Computed values

DFT-r2SCAN run on amorphous InGaZnO4 (quenching rate = 3 K/ps) containing one interstitial N2 molecule, at a void-edge site hosting molecular N2 at q = 0, neither N coordinated to a metal, EF = EC, N2 gas reference (remark: a learned potential made the glass; not checked against measurements; without dispersion; one site in one model; includes a lasting rearrangement of the glass) finished: formation energy in charge state 0 = 1.10 eV
rev-vdW-DF2 run on RhCl2 adsorbed on Al/Rh-terminated RhAl(110) precovered with 7.9 CH per nm², 1.01 nm² cell (remark: this method missed its lab check on clean surfaces; the surface itself rearranges; the search may have missed a lower arrangement of the layer) finished: formation energy, ΔE_form, using solid Rh, HCl gas and H2 gas as references = -2.87 eV, adsorption energy penalty vs. the clean surface (positive = weaker binding) = -1.23 eV
RPBE//rev-vdW-DF2 run on Ti(cyclo[CCHCHCHCH])(CH3)2Cp adsorbed on Si/Ti-terminated C54-TiSi2(131) (axes a < b < c) (remark: the same calculation in rev-vdW-DF2 missed its lab check; an adsorbate's ring lies on the surface, and has nearly left its metal) finished: formation energy, ΔE_form, using solid Ti, CH4 gas and H2 gas as references = 13.63 eV
r2SCAN+rVV10//rev-vdW-DF2 run on SiH3SiH2SiH2 adsorbed on (100)-oriented, Co/Si-terminated CoSi after prior adsorption of 8.5 Cl atoms per nm², in-plane cell area 1.17 nm² (remark: the same calculation in rev-vdW-DF2 missed its lab check on clean surfaces; the surface itself rearranges; the layer rearranges into a higher form than its reference, and a lower one may exist; the slab's lower magnetic state isn't used) finished: E_f (vs. SiH4(g), H2(g)) = 0.55 eV
r2SCAN+rVV10//rev-vdW-DF2 run on Pt(cyclo[CH2CH2CHCHCH2CHCHCH])(CH3)2/Pt(111) (remark: the same calculation in rev-vdW-DF2 missed its lab check; an adsorbate's ring lies on the surface, and has nearly left its metal) finished: formation energy, ΔE_form, using solid Pt, CH4 gas and H2 gas as references = 8.31 eV
RPBE//rev-vdW-DF2 run on Rh(cyclo[CCHCHCHCH])(CH2CHCHCH2)/Rh(100) (remark: the same calculation in rev-vdW-DF2 missed its lab check; an adsorbate's ring lies on the surface, and has nearly left its metal) finished: formation energy, ΔE_form, using solid Rh, CH4 gas and H2 gas as references = 10.10 eV
optB88-vdW//rev-vdW-DF2 run on CHCHCHCHCCC on O-precovered Mo(110) (10.7 O/nm²), in-plane cell area 1.12 nm² (remark: the same calculation in rev-vdW-DF2 missed its lab check on clean surfaces; the layer rearranges into a higher form than its reference, and a lower one may exist; the layer has a lower arrangement that the search missed) finished: E_f (vs. CH4(g), H2(g)) = 8.92 eV, adsorption energy penalty vs. the clean surface (positive = weaker binding) = 3.07 eV
rev-vdW-DF2 run on SiH3 adsorbed on the PF3-precovered Si-terminated NiSi2(111) surface (1.7 PF3/nm²), in-plane cell area 1.15 nm² (remark: this method missed its lab check on clean surfaces; an adsorbed state may be short-lived) finished: E_f (vs. SiH4(g), H2(g)) = -0.72 eV, adsorption energy penalty vs. the clean surface (positive = weaker binding) = -0.08 eV
DFT-HSE06 run on N vacancy near the interface of Si3N4 on polar GaN surfaces, 2.2 Å into amorphous Si3N4 from interface 2 (N face, (000-1), of GaN), site bonded to 3 Si, EF at the GaN VBM, relative to N2 molecules (remark: one site in one model; not checked against measurements) finished: defect formation energy in charge state 0 = 2.19 eV, defect formation energy in charge state -1 = 6.09 eV
DFT-r2SCAN run on fluorine interstitial (F_i) in amorphous In-Zn oxide with In:Zn = 2:1, site where it relaxes to a fluoride ion in the -1 charge state, d(F–Zn) = 2.07, 2.08, 2.24 Å, EF = EC, μ_F = ½E(F2) (remark: a learned potential made the glass; not checked against measurements; one site in one model) finished: formation energy in charge state -1 = -2.79 eV
DFT-r2SCAN run on H interstitial near the interface of SiO2 on the (0001) and (000-1) faces of 4H-SiC, model 3, 2.4 Å into the amorphous SiO2 from interface 2, the C face, (000-1), of 4H-SiC against SiO2, bonded to 1 O at charge +1, bonded to 1 O at charge -1, Fermi level at the VBM of 4H-SiC, against H2 molecules (remark: one site in one model; includes a wider rearrangement of the stack; its rebonding leaves an atom further out short of a bond; involves a charge that breaks a bond of the interface's own; the H stays a proton, with its electrons on the stack's own atoms; not checked against measurements) finished: defect formation energy in charge state 0 = -0.10 eV, defect formation energy in charge state -1 = 1.48 eV
rev-vdW-DF2 run on Al(N(CH3)2)3I adsorbed on Al/Cu-terminated η2-CuAl(001) (axes b < c < a) (remark: this method missed its lab check) finished: ΔE_form, energy zero set by solid Al and CH4, NH3, HI and H2 gases = 0.09 eV
optB88-vdW//rev-vdW-DF2 run on OH adsorbed on O-precovered (11.8 nm⁻²) Si-terminated TaSi2(10-12), in-plane cell area 1.53 nm² (remark: the same calculation in rev-vdW-DF2 missed its lab check on clean surfaces; the surface itself rearranges; the layer rearranges into a lower form than its reference; the layer has a lower arrangement that the search missed) finished: E_f (vs. H2O(g), H2(g)) = -2.41 eV, adsorption energy penalty vs. the clean surface (positive = weaker binding) = -1.25 eV
DFT-r2SCAN run on an O vacancy near the interface of SiO2 on the polar faces of Al0.25Ga0.75N, 1.4 Å into the amorphous SiO2 from interface 2, the N face, (000-1), of Al0.25Ga0.75N against SiO2, at a site bonded to 2 Si, Fermi level at the VBM of Al0.25Ga0.75N, against O2 molecules (remark: one site in one model; not checked against measurements) finished: defect formation energy in charge state +1 = 4.17 eV, defect formation energy in charge state 0 = 5.03 eV
RPBE//rev-vdW-DF2 run on SiH3 on amidinate-precovered (1.3 iPr-amd nm⁻²) Si-terminated CoSi2(111), 1.49 nm² cell, iPr-amd: N,N'-diisopropylacetamidinate (remark: the same calculation in rev-vdW-DF2 missed its lab check on clean surfaces) finished: E_f (vs. SiH4(g), H2(g)) = -0.06 eV
rev-vdW-DF2 run on Al(C2H5)Cp adsorbed on Al-terminated D023-ZrAl3(110) (remark: this method missed its lab check; some starts fell apart, so it may be short-lived) finished: formation energy, ΔE_form, using solid Al, CH4 gas and H2 gas as references = 6.00 eV
HISS run on oxygen vacancy (V_O) in the vicinity of the HfSiO4/Si(001) interface, 2.7 Å into the amorphous HfSiO4 from interface 1, the upper (001) face of Si against HfSiO4, at a site bonded to 2 Hf + 1 Si, Fermi level at the VBM of Si, against O2 molecules (remark: one site in one model; not checked against measurements) finished: defect formation energy in charge state 0 = 6.83 eV
optB88-vdW//rev-vdW-DF2 run on AlH2(N(CH3)3) adsorbed on Al-terminated Ni2Al3(10-11) (remark: the same calculation in rev-vdW-DF2 missed its lab check) finished: ΔEf [Al(s), CH4(g), NH3(g), H2(g) reference] = 0.88 eV
r2SCAN+rVV10//rev-vdW-DF2 run on adsorbed Al(CH3CH(CH2)CH3)(CH2CHCH2) on the Al-terminated (100) facet of NiAl (remark: the same calculation in rev-vdW-DF2 missed its lab check) finished: formation energy, ΔE_form, using solid Al, CH4 gas and H2 gas as references = 3.90 eV
DFT-r2SCAN run on P vacancy (V_P) near the heterojunction of pseudomorphic In0.5Ga0.5As with InP(001), 5.2 Å into the InP from interface 1, at a site bonded to 4 In, Fermi level at the VBM of In0.5Ga0.5As, against black P (remark: one site in one model; not checked against measurements) finished: defect formation energy in charge state +3 = 3.53 eV, defect formation energy in charge state +2 = 3.22 eV, defect formation energy in charge state +1 = 2.56 eV, defect formation energy in charge state 0 = 2.97 eV, defect formation energy in charge state -1 = 3.24 eV
RPBE//rev-vdW-DF2 run on AlH(EtCp) adsorbed on Al/Ru-terminated RuAl(110) (remark: the same calculation in rev-vdW-DF2 missed its lab check; an adsorbate's ring lies on the surface, and has nearly left its metal; some starts fell apart, so it may be short-lived) finished: formation energy, ΔE_form, using solid Al, CH4 gas and H2 gas as references = 6.81 eV
DFT-HSE06 run on O interstitial near the o-Hf0.5Zr0.5O2(100)/a-Al2O3 interface, 2.4 Å into the amorphous Al2O3 from interface 1, bonded to 4 Al at charge 0, bonded to 3 Al at charge -2, Fermi level at the VBM of orthorhombic Hf0.5Zr0.5O2, against O2 molecules (remark: one site in one model; not converged with the cell's size; not checked against measurements) finished: defect formation energy in charge state -1 = 3.71 eV, defect formation energy in charge state -2 = 5.84 eV
DFT-HSE06 run on O vacancy near the interface of SiO2 on Si3N4 (model 2), distance to interface 1 = 3.2 Å, in a-SiO2, Si coordination number 2, EF − E_VBM(a-Si3N4) = 0, μ from the O2 molecule (remark: one site in one model; not checked against measurements) finished: defect formation energy in charge state +2 = 5.53 eV, defect formation energy in charge state +1 = 6.37 eV, defect formation energy in charge state 0 = 5.70 eV, defect formation energy in charge state -1 = 9.72 eV
HISS run on Cl interstitial in 1:2:1 (In:Ga:Zn) amorphous In-Ga-Zn oxide, where at charge -1 it settles as chloride, Cl forming a 2.30 Å bond to Zn and a 2.82 Å bond to In, Fermi level at the bottom of the conduction band, ½Cl2 as the reference state (remark: a learned potential made the glass; not checked against measurements; one site in one model) finished: formation energy in charge state -1 = -0.49 eV
optB88-vdW//rev-vdW-DF2 run on HCOO* on CH2CHCH2-precovered Ir(211), 1.8 CH2CHCH2 nm⁻², in-plane cell area 1.09 nm² (remark: the same calculation in rev-vdW-DF2 missed its lab check on clean surfaces) finished: ΔEf (vs. H2O(g), CH4(g), H2(g)) = 0.35 eV, adsorption energy penalty vs. the clean surface (positive = weaker binding) = 0.04 eV
optB88-vdW//rev-vdW-DF2 run on SiH3SiHSiH3 adsorbed on the N(CH3)2-precovered Si-terminated NbSi2(10-12) surface (3.9 N(CH3)2/nm²), in-plane cell area 1.53 nm² (remark: the same calculation in rev-vdW-DF2 missed its lab check on clean surfaces; the surface itself rearranges; the layer rearranges into a higher form than its reference, and a lower one may exist; an adsorbed state may be short-lived) finished: E_f (vs. SiH4(g), H2(g)) = -0.75 eV, adsorption energy penalty vs. the clean surface (positive = weaker binding) = 0.50 eV
DFT-r2SCAN run on N on O's site near the interface of amorphous Al2O3 on amorphous In3GaZn2O8, 2.4 Å into the amorphous In3GaZn2O8 from interface 1, at a site bonded to 2 Ga + 1 Zn, Fermi level at the VBM of amorphous In3GaZn2O8, against N2 molecules and O2 molecules (remark: one site in one model; includes a wider rearrangement of the stack; not converged with the cell's size; not checked against measurements) finished: defect formation energy in charge state +3 = 1.75 eV, defect formation energy in charge state +1 = 4.13 eV
RPBE//rev-vdW-DF2 run on OH adsorbed on CsCl-type RuSi(110), Ru/Si termination, Si precoverage 12.3 nm⁻², in-plane cell area 0.97 nm² (remark: the same calculation in rev-vdW-DF2 missed its lab check on clean surfaces) finished: E_f (vs. H2O(g), H2(g)) = -0.50 eV, adsorption energy penalty vs. the clean surface (positive = weaker binding) = -0.36 eV
HISS run on Ge vacancy near the relaxed Si0.25Ge0.75(001)/SiO2 interface, 9.0 Å from interface 2 into the Si0.25Ge0.75, site bonded to 3 Ge plus 1 Si, EF at Si0.25Ge0.75 valence-band top, chemical potential from Ge (remark: one site in one model; not converged with the cell's size; not checked against measurements) finished: defect formation energy in charge state +1 = 4.11 eV, defect formation energy in charge state -2 = 5.23 eV, defect formation energy in charge state -3 = 6.28 eV
HISS run on Ge on Si's site near the interface of SiO2 on Si0.5Ge0.5(001) strained to Si, 2.2 Å into the amorphous SiO2 from interface 1, at a site bonded to 4 O, Fermi level at the VBM of Si0.5Ge0.5, against Ge and Si (remark: one site in one model; not checked against measurements) finished: defect formation energy in charge state 0 = 3.89 eV
DFT-r2SCAN run on O-site vacancy in 5:1 In:W amorphous oxide (cation atomic ratio), averaged over sites, Fermi level at EC, chemical potential from ½O2 (remark: a learned potential made the glass; not checked against measurements; single trapped electrons weren't searched, and may be lower in hybrids) finished: formation energy in charge state +2 = 3.21 eV
HISS run on interstitial O in the SiO2/Si(111) interface region, 0.4 Å into the Si from interface 2, bonded to 2 Si at charge 0, Fermi level at the VBM of Si, against O2 molecules (remark: one site in one model; not checked against measurements) finished: defect formation energy in charge state 0 = -3.85 eV